{"formula": "H-covered Ni(111) at a coverage of 6.4 H atoms/nm², starting from the clean surface", "case": "A = 0.62 nm² per surface cell", "xc": "r2SCAN+rVV10", "remark": "from a provisional projection", "average ICOHP between an added H atom in an fcc hollow and its 3 bonded Ni neighbors [eV]": -1.50, "mean ICOBI per H–Ni bond for H adsorbed in an fcc hollow and coordinated to 3 Ni": 0.21}